DFT results

Q: What does PBEsol (partly with r2SCAN force constants) + T-matrix and Boltzmann transport give for tungsten on the carbon site (WC) in 4H-silicon carbide (P63mc) (4H polytype, C(h) site, +3 charge state, 1 unpaired electron, off-site W akin to an interstitial adjacent to a vacancy, 1×10^20 cm⁻³ defects, no phonon–carrier scattering, directional average) (remark: the same calculation in r2SCAN missed its lab check on dopants that give free carriers; leaves out scattering by the defect's spin or reorientation; from a small supercell, whose images affect the defect strongly)?
A: The κ_L (300 K, defect mass perturbation only) is 127 W m-1 K-1.

Q: What does r2SCAN + T-matrix and Boltzmann transport give for Ce on Zn's site in ZnInGaO4 (R3m) (ordered model, charge +2, no free-carrier scattering, 1e20 defects/cm³, averaged over directions) (remark: this method missed its lab check on dopants that give free carriers; the defect's scattering is probably a little low; the real, disordered material conducts heat much less well)?
A: The lattice thermal conductivity at 300 K with defect scattering from force-constant changes only is 15.6 W m-1 K-1.

Task: estimate the r2SCAN + T-matrix and Boltzmann transport result for gadolinium on the gallium site (GdGa) in monoclinic gallium(III) oxide (oct. Ga site, uncharged, defect conc. 1E20/cm³, cell edges a > c > b) (remark: this method missed its lab check).
Answer: κ_ph (∥ a, 300 K) 10.3 W m-1 K-1, phonon thermal conductivity in the b direction at 300 K 17.0 W m-1 K-1 and lattice contribution to the thermal conductivity normal to both the a and b axes at 300 K 13.0 W m-1 K-1